## SiH2I2(ads) on CoSi2(111) with Si termination
r2SCAN+rVV10//rev-vdW-DF2 results
remark: the same calculation in rev-vdW-DF2 missed its lab check on binding energies
harmonic Gibbs free energy of adsorption at 10 Pa and 200 °C: 0.76 eV
harmonic Gibbs free energy of adsorption at 10 Pa and 300 °C: 1.01 eV
harmonic Gibbs free energy of adsorption at 10 Pa and 400 °C: 1.26 eV

## clean (10-10)-oriented AlN surface, reaction Zn (adatom) + Al (top layer) → Zn (top layer) + Al (adatom) (incorporation of an adatom), 1.23 nm² cell
RPBE//r2SCAN+rVV10 results
remark: not checked against measurements
energy of incorporation, negative when favorable: 1.66 eV